A H–B defect pair (H(i)–B(Ga)) in zinc-blende gallium monoarsenide (space group F-43m, cubic) (defect charge of +1) was studied in r²SCAN, where its Bader charge of As (one atom 1.2 Å from the defect's centre) equals -0.11 e, its Bader charge of As (mean over 2 atoms 2.6 Å from the defect's centre) equals -0.53 e, its Bader charge of Ga (one atom 3.2 Å from the defect's centre) equals 0.65 e, its Bader charge of As (one atom 3.3 Å from the defect's centre) equals -0.53 e, its Bader charge of Ga (mean over 2 atoms 3.4 Å from the defect's centre) equals 0.66 e and its Bader charge of Ga (mean over 2 atoms 3.6 Å from the defect's centre) equals 0.67 e.